Simulation summary

RPBE on rescaled rev-vdW-DF2 geometries predicts that Ag in place of one Ir atom in the top plane of the Ir(100) surface (remark: the same calculation in rev-vdW-DF2 missed its lab check on pure metals; the real surface reconstructs, unlike this one) has a substitution energy (Ag taken from solid Ag, Ir returned to solid Ir) of -0.13 eV and a segregation energy (from the like site 3.8 Å deep, negative if this site is favored) of -1.59 eV.
PBE0-D3(BJ)//ωB97X-D3(BJ) gives the gas-phase EI fragmentation pathway GeCl₂(NH₃) + e⁻ → GeCl(NH₃) + Cl⁺ + 2e⁻ (remark: not checked against measurements) a thermochemical threshold energy at 0 K of 17.11 eV.
ωB97M-V//ωB97X-D3(BJ) predicts that the pre-reactive complex in the gas-phase reaction of Al(CH₃)₃ with Si(NH₂)(OSiH₃)₃ to give Al(CH₃)₂(NH₂) and Si(CH₃)(OSiH₃)₃ (singlet; second reactant: a molecular model of an amino group on oxide; surface modeled: silicon oxynitride) (remark: not checked against measurements) has an enthalpy at 298 K relative to the separated reactants of -89.2 kJ/mol.
hybrid DFT (HSE06) predicts that hydrogen interstitial close to the amorphous SiO₂/amorphous InGaZnO₄ interface (host a-InGaZnO₄, depth from interface 1: 3.5 Å, bonded neighbors: 1 O at q = +1, 1 Ga at q = -1, Fermi level: VBM of a-InGaZnO₄, reservoir: H₂ molecules) (remark: one site in one model; not checked against measurements) has a formation energy (charge +1) of -3.35 eV.
RPBE//rev-vdW-DF2 gives CH₃C(C)CHCCH₂* dissociation into CH₃C(C)CH* and CH₂C* on Ru(0001) (remark: not checked against measurements) a reaction energy (each species adsorbed separately) of -0.21 eV.
LAK on r²SCAN geometries gives a Zn atom (bonded to 4 O at 1.90 to 2.31 Å) in amorphous InGaZnO₄ generated with a cooling rate of 270 K/ps (defect-free, melt-quenched sample 8) (remark: such values missed their lab check; a learned potential made the glass) a quadrupole coupling C_Q of ⁶⁷Zn of -33.3 MHz.
r²SCAN+rVV10 gives ZrO₂ (polar orthorhombic, Pca2_1) co-doped with Ga on 6.25% and Sc on 6.25% of cation sites, with charge-compensating vacancies on 3.12% of the O sublattice (unstressed, one Zr₂₈Ga₂Sc₂O₆₂ special quasi-random structure, single-domain, long axis labelled 1, positive 3 along the polarization relative to the fluorite parent phase) (remark: not checked against measurements; the polar phase is strongly distorted; functionals disagree widely) a piezoelectric constant d33,f of a clamped film (along c) of -6.11 pm/V.
ωB97M-V//r²SCAN+rVV10 gives the reaction Ru(chd)(CO)2* + H2 → RuH(CO)2(chd·H)* (and then RuC8H10O2 leaves to the gas) on methylated amorphous SiO2 (a model of SiOCH), with 2.8 Si-CH3 and 1.4 OH per nm², carrying the product of Ru(chd)(CO)3 → Ru(chd)(CO)2* + CO (surface cell area 1.45 nm²) (remark: not checked against measurements; one patch of a glass that a learned potential made; the slab may have a lower form) an activation barrier (from the adsorbed state) of 0.42 eV, a transition-state energy (relative to the separated reactants) of 0.33 eV, a largest barrier from a minimum on the path itself of 0.74 eV, a reaction energy (from the separated reactants to the adsorbed products) of -0.65 eV, a reaction energy (from the separated reactants to the separated products) of 0.07 eV and a desorption energy of the gaseous product of 0.72 eV.
r²SCAN-D4//ωB97X-D3(BJ) predicts that dissociative electron attachment to gas-phase C₆F₁₂O forming C₂F₅⁻ and (CF₃)₂CFCO (parent molecule: perfluoro(2-methyl-3-pentanone)) (remark: not checked against measurements) has a thermochemical threshold energy at 0 K of 1.39 eV.
PBE0-D3(BJ)//ωB97X-D3(BJ) predicts that the gas-phase ion-pair formation e⁻ + GeCp(OH) → GeCp⁺ + OH⁻ + e⁻ (remark: not checked against measurements) has a thermochemical threshold energy at 0 K of 7.68 eV.
hybrid DFT (HSE06) predicts that C on O's site next to F on O's site in monoclinic HfO2 (space group P21/c) (charge 0, spin 1/2, on the O site with 4 Hf at a mean 2.20 Å and the O site with 3 Hf at a mean 2.08 Å, about C1 symmetry, nucleus: F with 3 Hf at 2.10 to 2.34 Å, part of the defect, 2.63 Å from the atom with the most spin) (remark: this charge is never the stable one; in a test radical the isotropic part was over 25% off the all-electron value) has a principal ¹⁹F hyperfine value (smallest in size) of 2.83 MHz, a principal ¹⁹F hyperfine value (middle in size) of -10.7 MHz, a principal ¹⁹F hyperfine value (largest in size) of -14.5 MHz and a core-polarization part of the isotropic ¹⁹F hyperfine coupling of -1.16 MHz.
DFT (LDA) predicts that w-AlN:Fe with Fe at 4.17% of cation sites (zero external stress, random alloy modelled by one Al₄₆Fe₂N₄₈ SQS) has a static permittivity perpendicular to c (at fixed strain) of 8.43 and a static permittivity along c (at fixed strain) of 9.98.